DFT results

| formula | space group | theory | remark | E$_{form}$ [eV atom⁻¹] |
|---|---|---|---|---|
| ordered Sn$_{0.5}$Si$_{0.5}$O$_{2}$ | Pc | PBEsol | - | -2.11 |
| RhAsI | P3m1 | PET-OMat-S (machine-learned potential) | doubtful: it includes the strain energy of another functional's geometry | -0.18 |